Computed values

At the r2SCAN+rVV10 level, a neutral missing Sr atom (v_Sr) in RhPdSrGe2 [I-4m2] (25-atom simulation cell) shows a mean density of states in a window of roughly ±0.4 eV centred on E_F of 0.544 states/eV per atom.